[Stillinger-Weber (force field)] CdZnSSe in #186, +2% biaxial (10-10) strain at constant perpendicular cell length: energy relative to the unstrained cell = 9.475 meV/atom, mean in-plane stress, positive in tension = 3.086 GPa
[LDA] SnGeSeTe in #160, +3% strain along [0001], no Poisson relaxation: energy relative to the unstrained cell = 3.762 meV/atom, uniaxial stress, positive in tension = 1.473 GPa
[MACE-MPA-0 (machine-learned potential)] Ni2Pd4Ge3 in #38, under biaxial strain of +1% in the (001) plane: energy relative to the unstrained cell = 1.112 meV/atom, mean in-plane stress, positive in tension = 1.277 GPa
[SevenNet-l3i5 (machine-learned potential)] CsCl-type cobalt monosilicide, uniaxially strained by -1.6% along [001]: energy relative to the unstrained cell = -0.462 meV/atom, uniaxial stress, positive in tension = 0.738 GPa
[r2SCAN] Bi2YInO6 in Pc, +2.4% biaxial strain in the (001) plane: energy relative to the unstrained cell = 9.397 meV/atom, mean in-plane stress, positive in tension = 4.404 GPa
[LDA] InGaMgO4 in #160, under biaxial strain of +1.6% in the (0001) plane: energy relative to the unstrained cell = 4.987 meV/atom, mean in-plane stress, positive in tension = 4.411 GPa
[r2SCAN] hafnium(IV) silicate (HfSiO4) in #216, uniaxially strained by +2.4% along [110]: energy relative to the unstrained cell = 2.784 meV/atom, uniaxial stress, positive in tension = 1.644 GPa
[CHGNet 0.3.0 (machine-learned potential)] Mn5B2 in #15, uniaxially strained by +1% along [010]: energy relative to the unstrained cell = 0.417 meV/atom, uniaxial stress, positive in tension = 1.423 GPa
[r2SCAN] Ti2CdI4 in #12, under biaxial strain of -0.8% in the (001) plane: energy relative to the unstrained cell = 0.739 meV/atom, mean in-plane stress, positive in tension = -0.294 GPa
[r2SCAN] Cd2OTe in #122, +1.5% biaxial (100) strain at constant perpendicular cell length: energy relative to the unstrained cell = 4.335 meV/atom, mean in-plane stress, positive in tension = 1.964 GPa
[PET-OMat-S (machine-learned potential)] SrLaCu2Ge12 in I4/mmm, -1% biaxial strain in the (100) plane: energy relative to the unstrained cell = 0.471 meV/atom, mean in-plane stress, positive in tension = -0.337 GPa
[r2SCAN] Zn3CdHgSeTe4 in #6, uniaxially strained by -1.5% along [010]: energy relative to the unstrained cell = 1.123 meV/atom, uniaxial stress, positive in tension = -0.763 GPa
[r2SCAN] IrCu4Ag in #156, uniaxially strained by +3% along [11-20]: energy relative to the unstrained cell = 4.350 meV/atom, uniaxial stress, positive in tension = 3.806 GPa
[r2SCAN] Ba2Bi2O7 in #12, under biaxial strain of -2.4% in the (010) plane: energy relative to the unstrained cell = 4.480 meV/atom, mean in-plane stress, positive in tension = -1.262 GPa
[OFR2] B2 MnPd, under biaxial strain of +1.2% in the (001) plane (remark: not the ground state; doubtful): energy relative to the unstrained cell = -7.140 meV/atom
[PBEsol] tetragonal perovskite potassium metaniobate, under biaxial strain of -1% in the (110) plane: energy relative to the unstrained cell = 2.331 meV/atom, mean in-plane stress, positive in tension = -2.683 GPa